Relaxed structures from a DFT study of the aqueous cleavage of the Sn-O bond of SnF3-OSn(OH)3 (a cluster model of SnO2) by HCl; 3 further explicit waters, its parts already together

They can include metastable forms and fragments. Learned potentials proposed many of the starting structures.

The reactants' complex (1 Cl, 3 F, 10 H, 7 O and 2 Sn atoms, singlet), relaxed in B3LYP-D4 in a continuum of water:
23
pbc="F F F"
O -0.799 -1.785 0
Sn 0.362 -0.673 -1.188
O -0.926 -1.086 -2.899
O -0.156 1.252 -1.208
O 1.481 -0.227 0.561
Sn 0.949 0.628 2.39
F 2.478 1.877 2.331
F 0.165 1.429 4.015
F 1.96 -0.748 3.382
Cl -2.475 1.391 -3.292
O -0.183 2.034 1.231
O -0.736 -0.709 2.343
O 1.984 -1.423 -2.007
H -0.251 1.808 0.23
H -0.48 -1.391 -3.711
H -0.913 1.439 -1.82
H 2.421 -0.473 0.512
H -1.085 2.212 1.553
H -1.645 -2.035 -0.408
H -1.591 -0.322 2.606
H -1.511 -0.288 -3.154
H -0.876 -1.187 1.451
H 1.827 -1.724 -2.919

The products' complex (1 Cl, 3 F, 10 H, 7 O and 2 Sn atoms, singlet), relaxed in B3LYP-D4 in a continuum of water:
23
pbc="F F F"
O 0.221 -1.61 -3.184
Sn 1.12 -0.901 -1.53
O 2.092 0.023 0.259
O 0.016 -1.855 -0.14
O 2.941 -1.536 -2.008
Sn -1.373 1.476 1.884
F -3.31 1.038 1.951
F -1.694 3.428 1.711
F 0.582 1.744 1.478
Cl -1.068 1.545 4.25
O -0.919 -0.621 1.871
O -1.603 1.374 -0.242
O 0.436 0.982 -1.732
H 0.72 -2.351 -3.565
H 1.525 0.678 0.752
H -0.655 -2.426 -0.551
H 3.607 -1.245 -1.364
H -1.602 -1.195 2.259
H -0.563 -1.09 1.019
H -0.774 1.236 -0.837
H 2.422 -0.611 0.919
H -2.284 0.753 -0.552
H 0.165 1.164 -2.648

An intermediate (1 Cl, 3 F, 10 H, 7 O and 2 Sn atoms, singlet), relaxed in B3LYP-D4 in a continuum of water:
23
pbc="F F F"
O -2.061 1.597 -1.098
Sn -0.093 0.563 -1.286
O 1.829 -0.503 -1.189
O -1.153 -1.119 -0.853
O 0.126 0.715 0.833
Sn 0.601 -0.586 2.425
F 2.036 -1.39 1.237
F 0.941 -2 3.783
F -0.997 0.063 3.425
Cl 2.113 0.997 3.397
O -0.274 0.226 -3.262
O -0.667 -2.01 1.441
O 0.781 2.369 -1.301
H -2.036 2.484 -0.696
H -2.753 1.098 -0.627
H -1.125 -1.763 -1.579
H -1.492 -2.208 1.916
H 2.005 -0.914 -0.295
H 0.18 0.907 -3.783
H -0.921 -1.718 0.472
H 1.94 -1.204 -1.854
H 0.26 1.644 1.088
H 0.759 2.753 -2.193
